Calculated properties

crystal	space group	system	functional	remark	result
rock-salt HfC	Fm3̄m, no. 225	-	rev-vdW-DF2	-	density of states within about 0.4 eV of the Fermi level 0.140 states/eV per atom
Zr₂ScB₆	R3̄m, no. 166	-	DFT-LDA	-	density of states within about 0.4 eV of the Fermi level 0.181 states/eV per atom; shear modulus (Hill average) 241.4 GPa; Young's modulus (Hill average) 545.2 GPa; highest zone-centre vibration of the computed cell 807.2 cm⁻¹; energy of mixing from ZrB2 and ScB2 in the P6/mmm structure -10.46 meV/atom; Poisson's ratio (Hill average) 0.129
Ba	Im3̄m, no. 229	-	DFT (PBE)	-	density of states within about 0.4 eV of the Fermi level 1.482 states/eV per atom
B2 CoAl	Pm-3m	-	r2SCAN meta-GGA	doubtful	density of states within about 0.4 eV of the Fermi level 0.372 states/eV per atom
AlB2-type MgB2	P6/mmm	-	DFT (PBE)	-	density of states within about 0.4 eV of the Fermi level 0.234 states/eV per atom
Y₂HfB₆	R3̄m, no. 166	-	DFT (PBEsol)	-	density of states within about 0.4 eV of the Fermi level 0.266 states/eV per atom; shear modulus (Hill average) 191.8 GPa; Young's modulus (Hill average) 436.1 GPa; highest zone-centre vibration of the computed cell 753.1 cm⁻¹; energy of mixing from YB2 and HfB2 in the P6/mmm structure 33.10 meV/atom; Poisson's ratio (Hill average) 0.137
L12 Pt₃Zn	-	-	DFT (PBE)	-	density of states within about 0.4 eV of the Fermi level 0.800 states/eV per atom
TaTiC₂	P4/mmm, no. 123	1/1 superlattice	r2SCAN meta-GGA	doubtful	density of states within about 0.4 eV of the Fermi level 0.277 states/eV per atom
CaCd₃O₄	Pm3̄m, no. 221	-	DFT (PBEsol)	doubtful	density of states within about 0.4 eV of the Fermi level 0.029 states/eV per atom
Ga₄P₃N	P4̄3m, no. 215	-	DFT (PBEsol)	doubtful	density of states within about 0.4 eV of the Fermi level 0.043 states/eV per atom
ordered Hf₀.₂₅Zr₀.₇₅N	Pm3̄m, no. 221	-	DFT (PBE)	-	density of states within about 0.4 eV of the Fermi level 0.317 states/eV per atom
SrFe₂As₂	Fmmm, no. 69	-	DFT-LDA	-	density of states within about 0.4 eV of the Fermi level 0.731 states/eV per atom